1. a free-standing (001) film of 5 cation layers cut from monoclinic (P21/c) ZrO2, bare: HSE06 on r2SCAN+rVV10 geometries (remark: not checked against measurements; the k-mesh can miss a band edge) E_vac − E_VBM averaged over both surfaces 8.03 eV, mean electron affinity of the two faces 3.00 eV, calculated E_gap (counting any surface states) 5.03 eV
2. antipolar o-HfO2 (100) film (Pbca, freestanding, 3 cation layers thick), indexed with a = 10.0 Å, b = 5.2 Å, c = 5.0 Å, no adsorbates: HSE06 on r2SCAN+rVV10 geometries (remark: this method missed its lab check; it may have no barrier to the lower form; only metastable; the k-mesh can miss a band edge) ionisation energy I from bulk E_v at the face with higher E_vac 8.85 eV, depth of the bulk valence band maximum below the lower of the two surface vacuum levels 8.60 eV
3. unsupported (001) nanosheet comprising 6 cationic layers of t-Hf0.5Zr0.5O2 (P42/nmc), indexing cell: 3.6 × 3.6 × 5.2 Å, cation order: alternating Hf/Zr planes, biaxial strain: -1.5%, adsorbates: none: r2SCAN+rVV10 (remark: the same calculation in HSE06 missed its lab check; the k-mesh can miss a band edge) ionisation energy from the bulk band edge (mean of both faces) 8.22 eV